MgTiRh2 in Fm-3m was studied in DFT (r2SCAN), where its ρ(300 K) equals 14 μΩ-cm. Within DFT (r2SCAN), trigonal CoTe2 (cobalt ditelluride) in P-3m1 is found to have a ρ(300 K) of 27 μΩ-cm.